Computed values

Within DFT-PBEsol, Ni₆GaAs in P4/mmm (remark: without LO-TO splitting) is found to have a highest zone-center phonon frequency of 293 cm-1.